Computed values

Ge9Sn (I-4), biaxially strained by +1.6% in the (001) plane by GGA-PBEsol -> DOS near EF (about ±0.2 eV) 0.024 states/eV per atom, E(ε) − E(0) 4.125 meV/atom, average of the two in-plane principal stresses (tension taken as positive) 1.734 GPa
Ca5Ga4Ge (P4/mmm) by HISS+SOC -> DOS near EF (about ±0.2 eV) 0.353 states/eV per atom
HfSnS3Se (Cm), [010] axis strained by -2.4%, remaining dimensions unchanged by v2-sregTM -> DOS near EF (about ±0.2 eV) 0.092 states/eV per atom
IrCu (Pm-3m) by MS-B86bl -> DOS near EF (about ±0.2 eV) 1.383 states/eV per atom, mean Fermi velocity ⟨vF⟩ 3.514 10⁵ m/s, spin polarization ratio near the Fermi energy -1.43 %, max. atomic spin moment ms 0.487 μ_B
Cr2B3 (Cmcm) by SCAN+rVV10 -> DOS near EF (about ±0.2 eV) 0.551 states/eV per atom
Pd3Cd (Pm-3m), on the lattice of Pd3In by HSE -> DOS near EF (about ±0.2 eV) 0.548 states/eV per atom
TiRuCoCu (Pmmm) by BLYP -> DOS near EF (about ±0.2 eV) 0.854 states/eV per atom, mean Fermi velocity ⟨vF⟩ 3.098 10⁵ m/s, spin polarization ratio near the Fermi energy -32.78 %, max. atomic spin moment ms 1.038 μ_B
CoVO4 (Cmmm), biaxially strained by +2% in the (100) plane by r²SCAN -> DOS near EF (about ±0.2 eV) 0.367 states/eV per atom, average of the two in-plane principal stresses (tension taken as positive) 11.56 GPa
LuCdSn2 (P4/nmm) by GGA-PBEsol -> DOS near EF (about ±0.2 eV) 0.430 states/eV per atom, polycrystalline shear modulus in the Voigt-Reuss-Hill approximation 34.99 GPa, VRH Young's modulus 89.74 GPa, elastic tensor component C11 103.7 GPa, elastic tensor component C12 63.51 GPa, elastic tensor component C13 46.46 GPa
MoIr3Co2 (P-6m2) by PBEsol+SOC -> DOS near EF (about ±0.2 eV) 0.956 states/eV per atom, max. atomic spin moment ms 1.647 μ_B, maximum absolute local orbital moment 0.108 μ_B
AlZr4In5 (P4/mmm) by HSE -> DOS near EF (about ±0.2 eV) 0.423 states/eV per atom
TiMo7 (P4/mmm) by DFT-LDA -> DOS near EF (about ±0.2 eV) 0.527 states/eV per atom